FePt2Au (R-3m), (11-20) surface, 6.9 Å film / HSE06 / work function 4.75 eV